DFT results

gas-phase dissociation NiCl2(cod) → NiCl2 + cod, cod: 1,5-cyclooctadiene | ωB97M-V//ωB97X-D3(BJ) (remark: not checked against measurements) | bond dissociation energy at 0 K: 1.26 eV
the gas-phase dissociation Si(OH)2(OEt)2 → Si(OH)2(OEt) + OEt | B2GP-PLYP-D3(BJ)//ωB97X-D3(BJ) (remark: not checked against measurements; a structure keeps a stray imaginary mode) | bond dissociation energy at 0 K: 5.28 eV
reaction WCl5(OH)(g) → WCl4(OH)(g) + Cl(g) | PBE0-D3(BJ)//ωB97X-D3(BJ) (remark: not checked against measurements) | bond dissociation energy at 0 K: 2.16 eV
gas-phase dissociation GaMe2Br → GaMeBr + CH3 | r2SCAN-D4//ωB97X-D3(BJ) (remark: not checked against measurements) | bond dissociation energy at 0 K: 2.91 eV
loss of CF3CO from (CF3CO)2O to give CF3CO2 in the gas phase, parent molecule: trifluoroacetic anhydride | PBE0-D3(BJ)//ωB97X-D3(BJ) (remark: not checked against measurements) | bond dissociation energy at 0 K: 3.71 eV
the gas-phase dissociation NMe2Pr → CH2NMe2 + C2H5, parent molecule: N,N-dimethylpropylamine | CCSD(T)//ωB97X-D3(BJ) (remark: not checked against measurements) | bond dissociation energy at 0 K: 3.40 eV
gas-phase dissociation SnCpCl3 → SnCpCl2 + Cl | B2GP-PLYP-D3(BJ)//ωB97X-D3(BJ) (remark: not checked against measurements) | bond dissociation energy at 0 K: 3.59 eV
the gas-phase dissociation GeMe3Br → GeMe3 + Br | PBE0-D3(BJ)//ωB97X-D3(BJ) (remark: not checked against measurements) | bond dissociation energy at 0 K: 3.87 eV
gas-phase dissociation InMe(OtBu) → InMe + OtBu | PBE0-D3(BJ)//ωB97X-D3(BJ) (remark: not checked against measurements) | bond dissociation energy at 0 K: 1.89 eV
reaction RuI2(CO)2(g) → RuI(CO)2(g) + I(g) | r2SCAN-D4//ωB97X-D3(BJ) (remark: not checked against measurements) | bond dissociation energy at 0 K: 2.23 eV
the gas-phase dissociation CH2FBr → CH2F + Br | CCSD(T)//ωB97X-D3(BJ) (remark: not checked against measurements) | bond dissociation energy at 0 K: 2.90 eV
loss of OH from MgH(OH) to give MgH in the gas phase | CCSD(T)//ωB97X-D3(BJ) (remark: not checked against measurements) | bond dissociation energy at 0 K: 4.82 eV
reaction GeClBr2(g) → GeBr2(g) + Cl(g) | CCSD(T)//ωB97X-D3(BJ) (remark: not checked against measurements) | bond dissociation energy at 0 K: 1.98 eV
reaction SiH3(OH)(g) → SiH2(OH)(g) + H(g) | ωB97M-V//ωB97X-D3(BJ) (remark: not checked against measurements) | bond dissociation energy at 0 K: 3.95 eV
the gas-phase dissociation ReO2F2 → ReO2F + F | B2GP-PLYP-D3(BJ)//ωB97X-D3(BJ) (remark: not checked against measurements) | bond dissociation energy at 0 K: 4.16 eV
reaction TaH2F3(g) → TaHF3(g) + H(g) | B2GP-PLYP-D3(BJ)//ωB97X-D3(BJ) (remark: not checked against measurements) | bond dissociation energy at 0 K: 2.77 eV
gas-phase dissociation LaCl2(OMe) → LaCl(OMe) + Cl | r2SCAN-D4//ωB97X-D3(BJ) (remark: not checked against measurements) | bond dissociation energy at 0 K: 5.27 eV
reaction VOCl3(g) → VOCl2(g) + Cl(g) | B2GP-PLYP-D3(BJ)//ωB97X-D3(BJ) (remark: not checked against measurements) | bond dissociation energy at 0 K: 3.82 eV
gas-phase dissociation Si(OH)(OEt) → Si(OEt) + OH | ωB97M-V//ωB97X-D3(BJ) (remark: not checked against measurements) | bond dissociation energy at 0 K: 5.38 eV
loss of SH from Hf(SH)4 to give Hf(SH)3 in the gas phase | CCSD(T)//ωB97X-D3(BJ) (remark: not checked against measurements) | bond dissociation energy at 0 K: 4.12 eV
the gas-phase dissociation Si(O)HMe → Si(O)Me + H | r2SCAN-D4//ωB97X-D3(BJ) (remark: not checked against measurements) | bond dissociation energy at 0 K: 3.40 eV
gas-phase dissociation guan → (CH3)2NC(N)NCH(CH3)2 + iPr, parent molecule: the neutral radical of the N,N'-diisopropyl-2-dimethylamidoguanidinato ligand | PBE0-D3(BJ)//ωB97X-D3(BJ) (remark: not checked against measurements) | bond dissociation energy at 0 K: 2.94 eV
the gas-phase dissociation GeH2(vinyl) → GeH2 + C2H3 | CCSD(T)//ωB97X-D3(BJ) (remark: not checked against measurements) | bond dissociation energy at 0 K: 2.56 eV
reaction WHCl(g) → WH(g) + Cl(g) | B2GP-PLYP-D3(BJ)//ωB97X-D3(BJ) (remark: not checked against measurements) | bond dissociation energy at 0 K: 4.44 eV
gas-phase dissociation SiF(OEt) → Si(OEt) + F | CCSD(T)//ωB97X-D3(BJ) (remark: not checked against measurements) | bond dissociation energy at 0 K: 6.51 eV
gas-phase dissociation MoCl4(NCMe)2 → MoCl4(NCMe) + MeCN, NCMe: acetonitrile | ωB97M-V//ωB97X-D3(BJ) (remark: not checked against measurements) | bond dissociation energy at 0 K: 0.50 eV
reaction MoBr2(CO)(g) → MoBr(CO)(g) + Br(g) | ωB97M-V//ωB97X-D3(BJ) (remark: not checked against measurements) | bond dissociation energy at 0 K: 2.95 eV
gas-phase dissociation SnMe2F2 → SnMeF2 + CH3 | PBE0-D3(BJ)//ωB97X-D3(BJ) (remark: not checked against measurements) | bond dissociation energy at 0 K: 2.85 eV
gas-phase dissociation HfEtCl3 → HfCl3 + C2H5 | B2GP-PLYP-D3(BJ)//ωB97X-D3(BJ) (remark: not checked against measurements) | bond dissociation energy at 0 K: 3.19 eV
reaction Mg(OH)(g) → Mg(g) + OH(g) | B2GP-PLYP-D3(BJ)//ωB97X-D3(BJ) (remark: not checked against measurements) | bond dissociation energy at 0 K: 3.10 eV
gas-phase dissociation Si(NEt2) → Si + NEt2 | r2SCAN-D4//ωB97X-D3(BJ) (remark: not checked against measurements) | bond dissociation energy at 0 K: 3.74 eV
the gas-phase dissociation CoCp(CO)2 → CoCp(CO) + CO | PBE0-D3(BJ)//ωB97X-D3(BJ) (remark: not checked against measurements; the double hybrid and the other functionals disagree) | bond dissociation energy at 0 K: 1.36 eV